[GGA-PBEsol] rutile (100) TiO₂/SiO₂ SL, 7 and 1 cation planes in turn, stress-free, space group P2/m, the ideal rutile cell's axes (remark: not checked against measurements): lattice constant a = 4.566 Å, cell parameter along the b axis = 4.534 Å, length of lattice vector c = 2.907 Å, formula unit volume Vfu = 30.08 Å3, largest absolute difference between a cell angle and 90° = 0.3 degrees
[r2SCAN-D4//ωB97X-D3(BJ)] gas-phase dissociative electron attachment e⁻ + Ti(vinyl)(OMe)3 → Ti(vinyl)(OMe)2⁻ + OCH3 (remark: not checked against measurements; a ground state's spin is unsure): minimum energy thermochemically required for the reaction at 0 K = 3.93 eV